Computed values

Bi₂Sb₄SeTe₈ in #156, neutral antimony on the tellurium site (site 3 of 8), 45-site supercell, all Δμ = 0 relative to the elemental phases | r2SCAN+D3(BJ)-ATM | formation enthalpy: 1.06 eV
wurtzite CdSe in P63mc, W substituting for Cd, 1 in 18 | DFT (r2SCAN) | cell length a: 4.330 Å | unit-cell parameter c: 7.080 Å | average distance from the dopant site to its 4 nearest neighbors: 2.463 Å | volume change per atom: -0.452 %
Cu₄Hf₂Se₅S in #6 | DFT (r2SCAN) | lowest photon energy hν with α ≥ 10 μm⁻¹: 1.909 eV | reflectance (589 nm): 38.07 % | refractive index at 589 nm: 3.986 | imaginary part of the refractive index at 589 nm: 0.940 | refractive index at 193 nm: 2.137 | imaginary part of the refractive index at 193 nm: 1.663
Ni2B in Fm-3m, neutral Ni-on-B antisite, 24-atom cell, B-rich | hybrid DFT (HSE06) (remark: doubtful: it includes the strain energy of another functional's geometry) | formation enthalpy: 3.66 eV
Hf₂RuAl₃ in #194, (101̄0)-oriented surface, slab thickness = 4.5 Å | DFT (PBEsol) | surface energy γ: 1.90 J m-2
YScAlIn3Te6 in C2 | hybrid DFT (HSE06) | computed E_gap: 0.00 eV
Ta₂Si in #140, silicon-site molybdenum, 1-in-8 replacement | DFT (PBEsol) | DOS near E_F (about ±0.4 eV): 0.705 states/eV per atom
Ti₃NSe in #63, selenium-site bromine, 1-in-6 replacement | r2SCAN+SOC (remark: doubtful: it includes the strain energy of another functional's geometry) | substitutional energy: 2.15 eV